DFT results

When interstitial iridium in wurtzite gallium mononitride (charge +2, spin 1/2, about Cs symmetry, nucleus: Ga with 4 N at 1.89 to 2.12 Å and 1 Ir at 2.54 Å, 2.54 Å from the atom with the most spin) is calculated with PBEsol on HSE06 geometries (remark: this charge is never the stable one; the isotropic part lacks core polarization), the Fermi contact term for ⁶⁹Ga is -30.6 MHz and the axial hyperfine coupling constant b of ⁶⁹Ga (with A∥ = a + 2b) is 2.86 MHz.

When the tin-oxygen pair (Sn_Ga–O_As) in zincblende gallium monoarsenide (charge +1, spin 1/2, about C3v symmetry, nucleus: Ga with 4 As at 2.45 to 2.46 Å, 8.11 Å from the atom with the most spin, mean of 3 alike) is calculated with HSE06 (remark: this charge is never the stable one; the isotropic part lacks core polarization), the Fermi contact term for ⁶⁹Ga is 10.7 MHz and the axial hyperfine coupling constant b of ⁶⁹Ga (with A∥ = a + 2b) is 1.50 MHz.

When the nitrogen-chlorine pair (N_O–Cl_O) in monoclinic gallium sesquioxide (charge +1, spin 1/2, on the O site with 3 Ga at a mean 1.91 Å and the O site with 3 Ga at a mean 1.87 Å, about C1 symmetry, nucleus: Ga with 3 O at 1.83 to 1.86 Å and 1 N at 1.89 Å, 1.89 Å from the atom with the most spin) is calculated with HSE06 (remark: the isotropic part lacks core polarization), the Fermi contact term for ⁶⁹Ga is -119 MHz and the axial hyperfine coupling constant b of ⁶⁹Ga (with A∥ = a + 2b) is 2.85 MHz.